Simulation summary

When an excess Mo atom in non-crystalline AlN (most stable site in each amorphous cell, cell-averaged) is calculated with PBEsol on r2SCAN geometries (remark: not checked against measurements; a learned potential made the glass; charge or spin leaves the guest in some cells), the (0/1+) charge transition level above the VBM is 1.65 eV.

We ran DD-r2SCAN on Zr substituting for Y next to Si substituting for Y (ZrY–SiY) in cubic yttrium(III) oxide (lowest-energy configuration for each charge state) (remark: its two charges lie on unlike sites or axes; not checked against measurements) and found that its (1-/0) charge transition level above the VBM is 5.86 eV, its ∂(ε(0/-1) − E_VBM)/∂P is 56 meV/GPa and its pressure dependence of the (0/-1) level depth below E_C, d(E_C − E_T)/dP is -27 meV/GPa.

When Si substituting for Ga next to O substituting for As (SiGa–OAs) in zinc-blende gallium(III) arsenide (lowest-energy configuration for each charge state) is calculated with DD-r2SCAN, the (0/2+) charge transition level above the VBM is 0.55 eV, the ∂(ε(+2/0) − E_VBM)/∂P is -61 meV/GPa and the pressure dependence of the (+2/0) level depth below E_C, d(E_C − E_T)/dP is 174 meV/GPa.

We ran r2SCAN+rVV10 with HSE06 band edges on a Co interstitial (Co_i) in 1T-hafnium disulphide (P-3m1) (remark: a lower state may be missing; less sure for a partly filled d or f shell) and found that its (1+/2+) charge transition level above the VBM is 0.58 eV, its (1+/2+) charge transition level below the CBM is 1.28 eV, its (1-/1+) charge transition level above the VBM is 1.66 eV and its (1-/1+) charge transition level below the CBM is 0.20 eV.

We ran HISS on Au substituting for Zn (AuZn) in zinc-blende ZnS (overall spin moment 1 μB when the defect charge is 0, 0 μB when it is -1) (remark: this method missed its lab check) and found that its (1-/0) charge transition level above the VBM is 1.19 eV and its (1-/0) charge transition level below the CBM is 2.73 eV. Experiment gives ZnS (phase not stated) a defect level above the valence band of 1.22 eV (for Au, singly charged activator (acceptor), optical) and a defect level above the valence band of 1200 meV (for Au, acceptor).

When Pd substituting for Hf (PdHf) in ordered Hf0.5Zr0.5O2 (P-1) (atomically ordered alloy) is calculated with HSE06 (remark: less sure for a partly filled d or f shell; a charge may not be stable; the host's gap may be too narrow), the (1-/0) charge transition level above the VBM is 2.29 eV, the (1-/0) charge transition level below the CBM is 3.16 eV, the (2-/1-) charge transition level above the VBM is 2.40 eV and the (2-/1-) charge transition level below the CBM is 3.05 eV.

When Ge substituting for Al next to Be substituting for Al (GeAl–BeAl) in wurtzite aluminum nitride (lowest-energy configuration for each charge state) is calculated with DD-r2SCAN (remark: its two charges lie on unlike sites or axes; not checked against measurements), the (0/1+) charge transition level above the VBM is 0.98 eV, the ∂(ε(+1/0) − E_VBM)/∂P is -16 meV/GPa and the pressure dependence of the (+1/0) level depth below E_C, d(E_C − E_T)/dP is 60 meV/GPa.

We ran HSE06 on Ca substituting for Ti (CaTi) in rhombohedral barium titanium oxide (R3m) (remark: the host's gap is unsure) and found that its (2-/0) charge transition level above the VBM is 0.94 eV and its (2-/0) charge transition level below the CBM is 3.22 eV.

When an adatom of In on free-standing monolayer PdSe2 (pentagonal) is calculated with rev-vdW-DF2 (remark: such values missed their lab check), the (0/1+) charge transition level above the VBM is 0.73 eV, the (0/1+) charge transition level below the CBM is 0.66 eV, the (+1/0) charge transition level relative to the vacuum level is -4.87 eV, the (1-/0) charge transition level above the VBM is 1.28 eV, the (1-/0) charge transition level below the CBM is 0.11 eV and the (0/-1) charge transition level relative to the vacuum level is -4.32 eV.

We ran r2SCAN+rVV10 with HSE06 band edges on Sn substituting for S (SnS) in B1 lead sulphide (remark: spin-orbit coupling matters here, and is left out; this method missed its lab check) and found that its (0/4+) charge transition level above the VBM is 0.32 eV and its (0/4+) charge transition level below the CBM is 0.48 eV.

We ran r2SCAN on Ti substituting for Hf next to antisite Si on the Hf sublattice (TiHf–SiHf) in tetragonal hafnium orthosilicate (HfSiO4) (I41/amd) (lowest-energy configuration for each charge state) (remark: not checked against measurements) and found that its (0/1+) charge transition level above the VBM is 0.10 eV, its ∂(ε(+1/0) − E_VBM)/∂P is 12 meV/GPa and its pressure dependence of the (+1/0) level depth below E_C, d(E_C − E_T)/dP is 13 meV/GPa.

When interstitial Cl in InAl3As4 (P-43m) (an ordered alloy) is calculated with HSE06 (remark: a lower state may be missing; this method missed its lab check), the (1-/1+) charge transition level above the VBM is 0.95 eV and the (1-/1+) charge transition level below the CBM is 1.20 eV.

When Ir substituting for Al (IrAl) in tetragonal ordered In0.5Al0.5P (P-4m2) is calculated with DD-RSH-CAM (remark: spin-orbit coupling matters here, and is left out; less sure for a partly filled d or f shell; a lower state may be missing), the (0/1+) charge transition level above the VBM is 0.66 eV, the (0/1+) charge transition level below the CBM is 1.72 eV, the (1-/0) charge transition level above the VBM is 1.32 eV and the (1-/0) charge transition level below the CBM is 1.05 eV.

When Fe_int inside the layer in free-standing InSe monolayer is calculated with rev-vdW-DF2 (remark: the same atoms are lower as another defect; its charges may be different centres; such values missed their lab check), the (0/1+) charge transition level above the VBM is 0.67 eV, the (0/1+) charge transition level below the CBM is 0.80 eV, the (+1/0) charge transition level relative to the vacuum level is -5.49 eV, the (1-/0) charge transition level above the VBM is 2.46 eV, the (1-/0) charge transition level below the CBM is -1.00 eV and the (0/-1) charge transition level relative to the vacuum level is -3.70 eV.

When Si substituting for Mg (SiMg) in tetragonal ordered Mg0.5Zn0.5Se (P-4m2) (atomically ordered alloy) is calculated with G0W0@r2SCAN + r2SCAN+rVV10 relaxation energies (remark: the host's gap may be too narrow; not converged with the cell's size; not checked against measurements), the (0/2+) charge transition level above the VBM is 2.29 eV.

We ran r2SCAN+rVV10 on r2SCAN geometries on an excess Ag atom dissolved in methylated organosilicate (SiCOH), one –CH3 per Si (most stable site in each amorphous cell, cell-averaged) (remark: not checked against measurements; the glass is a bond-switching model; inside a band) and found that its (1+/2+) charge transition level above the VBM is -1.09 eV.

We ran DD-RSH-CAM on Pt substituting for C (PtC) in orthorhombic silicon carbodiimide nitride (Si2CN4) (Aea2) (remark: spin-orbit coupling matters here, and is left out; less sure for a partly filled d or f shell) and found that its (0/1+) charge transition level above the VBM is 1.86 eV, its (0/1+) charge transition level below the CBM is 5.60 eV, its (1-/0) charge transition level above the VBM is 3.82 eV, its (1-/0) charge transition level below the CBM is 3.64 eV, its (2-/1-) charge transition level above the VBM is 4.66 eV and its (2-/1-) charge transition level below the CBM is 2.80 eV.

When an O monovacancy next to Al substituting for Si (VO–AlSi) in quartz (silicon dioxide) (P3221) (overall spin moment 0 μB when the defect charge is +1, 1 μB when it is 0, metastable arrangement when it is +1) is calculated with DD-r2SCAN (remark: it has rearranged away from the named sites; one charge is never the lowest (negative U)), the (0/1+) charge transition level above the VBM is 5.42 eV and the (0/1+) charge transition level below the CBM is 5.16 eV.

We ran HSE06 on F substituting for O next to Ba substituting for Hf (FO–BaHf) in monoclinic hafnium dioxide (O site with Hf coordination number 3 and average bond distance 2.08 Å, supercell moment 1 μB for charge +2, 0 μB for charge +1) (remark: the host itself traps this carrier about as well) and found that its (1+/2+) charge transition level above the VBM is 0.53 eV and its (1+/2+) charge transition level below the CBM is 5.19 eV.

We ran DD-r2SCAN on Cl substituting for C next to Be substituting for Si (ClC–BeSi) in 4H-silicon carbide (lowest-energy configuration for each charge state) (remark: its two charges lie on unlike sites or axes; not checked against measurements) and found that its (0/1+) charge transition level above the VBM is 2.62 eV, its ∂(ε(+1/0) − E_VBM)/∂P is 8 meV/GPa and its pressure dependence of the (+1/0) level depth below E_C, d(E_C − E_T)/dP is -5 meV/GPa.

When an Ar interstitial (Ar_i) in cubic lanthanum(III) oxide (Ia-3) is calculated with DD-RSH-CAM (remark: the carriers may be the host's own; a lower state may be missing; r2SCAN misplaces the host's 4f levels; a charge may not be stable; the host's gap may be too wide; the guest may have taken a host atom's site; this method missed its lab check), the (1+/2+) charge transition level above the VBM is 1.29 eV, the (1+/2+) charge transition level below the CBM is 4.93 eV, the (0/1+) charge transition level above the VBM is 1.31 eV and the (0/1+) charge transition level below the CBM is 4.91 eV.

We ran r2SCAN+rVV10 with HSE06 band edges + a hydrogenic model with r2SCAN's band mass on Sn substituting for Al (SnAl) in tetragonal ordered Ga0.5Al0.5Sb (P-4m2) (atomically ordered alloy) (remark: spin-orbit coupling matters here, and is left out; not converged with the cell's size; this method missed its lab check) and found that its (0/1+) charge transition level above the VBM is 1.08 eV and its (0/1+) charge transition level below the CBM is 0.01 eV.

We ran r2SCAN on a H interstitial next to substitutional Ge (H_i–Ge_C) in cubic carbon (C) (Fd-3m) (overall spin moment 1 μB when the defect charge is 0, 0 μB when it is -1, metastable arrangement when it is 0) (remark: the pair isn't bound at some charges; this method missed its lab check) and found that its (1-/0) charge transition level above the VBM is 3.33 eV and its (1-/0) charge transition level below the CBM is 1.03 eV.

When a W interstitial (W_i) in cubic strontium titanium oxide is calculated with HSE06 (remark: a lower state may be missing; spin-orbit coupling matters here, and is left out; less sure for a partly filled d or f shell; a charge may not be stable; the host's gap is unsure; this method missed its lab check), the (4+/5+) charge transition level above the VBM is 2.80 eV, the (4+/5+) charge transition level below the CBM is 0.53 eV, the (3+/4+) charge transition level above the VBM is 3.03 eV and the (3+/4+) charge transition level below the CBM is 0.30 eV.